Calculated properties

Calculations on tetragonal AgAlOSe (No. 129) with rev-vdW-DF2 yield a density of states within about 0.2 eV of the Fermi energy of 0.190 states/eV per atom. Calculations on rhombohedral PdFeO2 (No. 166) with PBEsol yield a density of states within about 0.2 eV of the Fermi energy of 0.935 states/eV per atom, a mean magnitude of the group velocity on the Fermi surface of 1.682 10⁵ m/s, a DOS spin polarization near E_F of -79.55 % and a highest spin moment of any atom of 1.048 μ_B. Calculations on orthorhombic Rh3Pt4 (No. 71) with optB88-vdW yield a density of states within about 0.2 eV of the Fermi energy of 1.824 states/eV per atom. With r²SCAN+SOC, we obtain for LaCoZn6 (P4/mmm) (remark: not the ground state) a density of states within about 0.2 eV of the Fermi energy of 0.535 states/eV per atom, a highest spin moment of any atom of 1.733 μ_B and a highest atom-resolved orbital moment m_L in absolute value of 0.069 μ_B. With vdW-DF-cx, we obtain for tetragonal MgNi2Al (No. 123) a density of states within about 0.2 eV of the Fermi energy of 0.513 states/eV per atom and a mean magnitude of the group velocity on the Fermi surface of 4.942 10⁵ m/s. Calculations on PdNb2Se6 (C2/m) (+0.75% biaxial strain in the (100) plane) with vdW-DF-cx yield a density of states within about 0.2 eV of the Fermi energy of 0.555 states/eV per atom. Calculations on rhombohedral Au4AgCuAl2 (No. 166) (+2.25% shear strain between [11-20] and [1-100]) with PBEsol yield a density of states within about 0.2 eV of the Fermi energy of 0.258 states/eV per atom, a strain energy of 1.089 meV per atom and a shear stress of 1.008 GPa. Calculations on SrRuSn3 (I4mm) (on the lattice of SrNiSn3) with PBEsol yield a density of states within about 0.2 eV of the Fermi energy of 0.665 states/eV per atom. Calculations on YZn2Sn2 (P4/nmm) with HSE06 yield a density of states within about 0.2 eV of the Fermi energy of 0.382 states/eV per atom. Calculations on tetragonal TaRh2Al (No. 123) (-3% uniaxial strain along [110], other dimensions held) with BEEF-vdW yield a density of states within about 0.2 eV of the Fermi energy of 0.505 states/eV per atom, a mean magnitude of the group velocity on the Fermi surface of 5.936 10⁵ m/s, a strain energy of 14.67 meV per atom and an applied uniaxial stress (σ > 0 for tension) of -10.56 GPa. Calculations on TiFe4Zn (F-43m) with mBEEF (remark: doubtful) yield a density of states within about 0.2 eV of the Fermi energy of 0.544 states/eV per atom, a DOS spin polarization near E_F of -17.80 % and a highest spin moment of any atom of 1.977 μ_B. Calculations on Mn4NiGa5 (P4/mmm) (on the lattice of Mn4NiAl5) with LAK yield a density of states within about 0.2 eV of the Fermi energy of 0.516 states/eV per atom, a DOS spin polarization near E_F of -14.21 % and a highest spin moment of any atom of 3.365 μ_B. With r²SCAN-L, we obtain for tetragonal Cu4Zn3 (No. 139) a density of states within about 0.2 eV of the Fermi energy of 0.277 states/eV per atom. With TM, we obtain for monoclinic Mg2Ni2Si3 (No. 12) (+2% uniaxial strain along [100]) a density of states within about 0.2 eV of the Fermi energy of 0.301 states/eV per atom. Calculations on Na2ScTiO4 (P2/m) with r2SCAN yield a density of states within about 0.2 eV of the Fermi energy of 0.255 states/eV per atom, a DOS spin polarization near E_F of 99.29 % and a highest spin moment of any atom of 0.803 μ_B. With LDA, we obtain for tetragonal Ti2NbAl5 (No. 139) a density of states within about 0.2 eV of the Fermi energy of 0.608 states/eV per atom. Calculations on tetragonal Ti2Ag3 (No. 139) with PBEsol yield a density of states within about 0.2 eV of the Fermi energy of 0.959 states/eV per atom, a DOS spin polarization near E_F of -2.79 %, a C11 of 128.2 GPa, a C12 of 140.9 GPa, a C13 of 114.9 GPa and a C33 of 168.3 GPa. With OFR2, we obtain for tetragonal zirconium digermanide (ZrGe2) (No. 129) a density of states within about 0.2 eV of the Fermi energy of 0.819 states/eV per atom and an energy relative to the P6222 phase of 137.4 meV per atom. Calculations on V8Cr (I4/mmm) with HSE06 yield a density of states within about 0.2 eV of the Fermi energy of 1.156 states/eV per atom. Calculations on monoclinic AgCu4NiSn2 (No. 6) with SCAN yield a density of states within about 0.2 eV of the Fermi energy of 0.371 states/eV per atom. Calculations on Ti3Cu5 (Cmmm) with PBEsol yield a density of states within about 0.2 eV of the Fermi energy of 1.178 states/eV per atom. Calculations on tetragonal Ni5CuAl4 (No. 123) with N12 yield a density of states within about 0.2 eV of the Fermi energy of 0.437 states/eV per atom. Calculations on W6IrRh (Pm-3) with AM05 yield a density of states within about 0.2 eV of the Fermi energy of 0.987 states/eV per atom. Calculations on monoclinic scandium diboride (ScB2) (No. 12) (on the lattice of ScC2) with r2SCAN yield a density of states within about 0.2 eV of the Fermi energy of 0.327 states/eV per atom. Calculations on monoclinic AuAg2Sn4 (No. 12) with WC yield a density of states within about 0.2 eV of the Fermi energy of 0.389 states/eV per atom. Calculations on Nb2Fe3Ni (R-3m) (spins 120° order) with AM05 yield a density of states within about 0.2 eV of the Fermi energy of 1.515 states/eV per atom, a highest spin moment of any atom of 0.781 μ_B and an energy difference E − E(ferromagnetic start) of 70.43 meV per Fe atom. Calculations on PtTaF6 (C2/m) with LDA yield a density of states within about 0.2 eV of the Fermi energy of 0.490 states/eV per atom. Calculations on NbNi2Rh3Al2 (P3m1) with MS-B86bl yield a density of states within about 0.2 eV of the Fermi energy of 0.676 states/eV per atom. With LDA, we obtain for orthorhombic MnGaAl3 (No. 74) (spins ferromagnetic) a density of states within about 0.2 eV of the Fermi energy of 0.519 states/eV per atom, a DOS spin polarization near E_F of -2.40 % and a highest spin moment of any atom of 0.261 μ_B. With r2SCAN, we obtain for Ti4GeC2Se (P-6m2) a density of states within about 0.2 eV of the Fermi energy of 0.401 states/eV per atom. With r2SCAN, we obtain for FeNi4Zn3 (P4/mmm) (+1% biaxial strain in the (001) plane) a density of states within about 0.2 eV of the Fermi energy of 0.493 states/eV per atom, a DOS spin polarization near E_F of -40.62 % and a highest spin moment of any atom of 3.058 μ_B. Calculations on hexagonal RuNi5Cu2 (No. 187) with SOGGA yield a density of states within about 0.2 eV of the Fermi energy of 1.633 states/eV per atom, a DOS spin polarization near E_F of -62.94 % and a highest spin moment of any atom of 0.645 μ_B.